DFT results

| formula | system | theory | remark | ¹⁷O QCC (C_Q) [MHz] | asymmetry ηQ of the quadrupole coupling tensor |
|---|---|---|---|---|---|
| InGaZnO4 quenched into the amorphous state at 3 K ps⁻¹ | O atom (bonded to 2 Ga and 1 Zn; 2.96 Å from the defect) at interstitial H (charge -1; as H on metal; nearest metals Zn at 1.6 Å, In at 1.8 Å, In at 3.4 Å, In at 3.4 Å and Zn at 3.4 Å) | r²SCAN | such values missed their lab check; a learned potential made the glass; usually not the lowest form at this charge; includes a lasting rearrangement of the glass | -3.50 | 0.36 |